{"formula": "Ti₇NbN₈", "sg": "No. 12", "case": "+1% uniaxial strain along [100]", "xc": "DFT-PBEsol", "largest N–ligand distance in the first coordination shell [Å]": 2.168, "average lateral strain [%]": -0.272}
{"formula": "K₂AuCuO₄", "sg": "No. 38", "xc": "SevenNet-0 (machine-learned potential)", "remark": "without LO-TO splitting", "ω_max(Γ) [cm^-1]": 587}
{"formula": "Zn₅S₃Se₂", "sg": "No. 8", "xc": "r2SCAN+rVV10", "calculated minimum direct band gap [eV]": 2.264}
{"formula": "Hf3ZrN4", "sg": "I4/mmm", "case": "-1.2% biaxial strain in the (110) plane", "xc": "DFT-PBE", "cell parameter a [Å]": 4.549, "lattice constant c [Å]": 8.997, "D_calc [g/cm3]": 12.18, "average nearest-neighbor distance ⟨d_NN⟩ [Å]": 2.241, "shortest N–neighbor distance in the first coordination shell [Å]": 2.219, "largest N–ligand distance in the first coordination shell [Å]": 2.280}
{"formula": "CsCaBr₃", "sg": "No. 194", "xc": "DFT-PBEsol", "reciprocal of the direction-averaged inverse hole effective mass [mₑ]": 1.559}
{"formula": "Cd₂SeTe", "sg": "No. 156", "case": "+1.5% biaxial strain in the (0001) plane", "xc": "DFT-PBE", "out-of-plane strain ε_⊥ for the (0001) orientation [%]": -1.164}
{"formula": "ScIn₂GaN₄", "sg": "No. 8", "case": "at 7.5 GPa", "xc": "DFT-PBE", "calculated minimum direct band gap [eV]": 1.242}
{"formula": "AgSn₂", "sg": "No. 225", "xc": "DFT-PBEsol", "remark": "doubtful", "average band velocity magnitude at E_F [10⁵ m/s]": 10.50}
{"formula": "BiOBr", "sg": "No. 62", "case": "+0.75% biaxial strain in the (001) plane", "xc": "DFT-r2SCAN", "calculated energy band gap [eV]": 3.14, "observed": "unstrained BiOBr (P4/nmm): band gap = 2.8 eV"}
{"formula": "Y₂AsPS₈", "sg": "No. 119", "xc": "vdW-DF-cx", "formation energy per atom [eV per atom]": -1.00}
{"formula": "AuCuSn2", "sg": "P3m1", "case": "-1% uniaxial strain along [0001]", "xc": "DFT-r2SCAN", "average DOS within approximately ±0.4 eV of the Fermi level [states/eV per atom]": 0.314, "σ (uniaxial, tension positive) [GPa]": -1.550}
{"formula": "MnCoPtNi", "sg": "Imma", "xc": "MACE-MPA-0 (machine-learned potential)", "cell volume per atom [Å³ per atom]": 13.0}